At the r2SCAN+rVV10 level, In4SiS4 (Cc) shows an elastic constant C44 of 8.2 GPa, an elastic constant C55 of 16.9 GPa, an elastic constant C66 of 10.0 GPa, an elastic constant C15 of -0.3 GPa, an elastic constant C25 of 2.7 GPa and an elastic constant C35 of 5.1 GPa.

According to r2SCAN, Mg8Rh2Au (C2/m) has an elastic constant C46 of 3.7 GPa.

According to r2SCAN, Pd4Pt4Zn (I4/mmm) has an elastic constant C11 of 345 GPa, an elastic constant C12 of 132 GPa, an elastic constant C13 of 181 GPa, an elastic constant C33 of 267 GPa, an elastic constant C44 of 75.4 GPa and an elastic constant C66 of 33.7 GPa.

According to r2SCAN, Ba4PtAg2 (C2/m) has an elastic constant C46 of 1.2 GPa.